Computed values

Formula  Symmetry  System  Functional  Remark  Bader charge of the W atom (defect charge 0) [e]
luzonite Ga3AlAs4  P-43m  W on Al's site, an ordered alloy  r2SCAN  this charge state isn't settled  0.88